Simulation summary

the reaction of Si(OH)3–OSiH3 (model compound for SiO2) with H3PO4 and the H3O⁺ ion that cleaves the Si–O linkage in water (3 extra explicit H2O, [preassociated etchant] = 1 M, associative mechanism) was studied in ωB97M-V/SMD//B3LYP-D4 (remark: this method missed its lab check), where its electronic energy of the product complex relative to the isolated reactants equals -34.2 kJ mol⁻¹.